crystal & symmetry & case & theory & result \\
\hline
thortveitite-type Mg₂As₂O₇ & C2/m & biaxial ε∥ = +2%, (001) plane & SevenNet-0 (machine-learned potential) & energy relative to the unstrained cell 3.989 meV/atom; mean in-plane stress, positive in tension 2.547 GPa \\
Na2OsO4 & P-62m & -1.2% biaxial strain in the (0001) plane & MACE-MPA-0 (machine-learned potential) & energy relative to the unstrained cell 1.377 meV/atom; mean in-plane stress, positive in tension -1.504 GPa \\
SrTiO₃ & Amm2 & ε_[001] = +1.5%, uniaxial & GGA-PBEsol & energy relative to the unstrained cell 1.768 meV/atom; uniaxial stress, positive in tension 3.118 GPa \\
GaSe & - & sheet, +0.75% biaxial strain in its plane & PBEsol+D3 & energy relative to the unstrained cell 0.792 meV/atom; mean in-plane stress, positive in tension 0.704 N/m \\
Fe₄CoNi & Pm & +2.25% [100]/[010] shear strain & MEAM (force field) & energy relative to the unstrained cell 1.087 meV/atom; shear stress 1.336 GPa \\
HgZnS₂ & P3m1 & biaxially strained by -3.6% in the (0001) plane, cell otherwise fixed & PBE+U & energy relative to the unstrained cell 26.40 meV/atom; mean in-plane stress, positive in tension -5.153 GPa \\
PdAuAg2 & Pmm2 & -1% biaxial strain in the (001) plane & PET-MAD-S 1.6 (machine-learned potential) & energy relative to the unstrained cell 1.689 meV/atom; mean in-plane stress, positive in tension -1.640 GPa \\
Hf₂ZrTiO₈ & C222 & ε_[001] = +1.6%, uniaxial & GGA-PBEsol & energy relative to the unstrained cell 1.354 meV/atom; uniaxial stress, positive in tension 2.123 GPa \\
CaCu5-type LaNi₅ & P6/mmm & biaxially strained by +3% in the (112̄0) plane, cell otherwise fixed & PET-OMat-S (machine-learned potential) & energy relative to the unstrained cell 22.76 meV/atom; mean in-plane stress, positive in tension 7.959 GPa \\
SnC & R3m & +0.75% biaxial strain in the (0001) plane & PET-MAD-S 1.6+D3(BJ) (machine-learned potential) & energy relative to the unstrained cell 1.804 meV/atom; mean in-plane stress, positive in tension 2.416 GPa \\
HfZrSi₂O₈ & I4̄m2 & biaxial ε∥ = -0.8%, (001) plane & GGA-PBE & energy relative to the unstrained cell 1.570 meV/atom; mean in-plane stress, positive in tension -2.935 GPa \\
CdZnO₂ & P3m1 & ε_[0001] = -3%, uniaxial & SevenNet-l3i5 (machine-learned potential) & energy relative to the unstrained cell 4.107 meV/atom; uniaxial stress, positive in tension -2.799 GPa \\